Calculations on orthorhombic Li₂Be₂GeO₅ in Pna2₁ with r2SCANh yield a computed Eg of 6.30 eV.
Calculations on SrMnAs2 in P4/nmm with r2SCAN meta-GGA yield a computed Eg of 0.00 eV.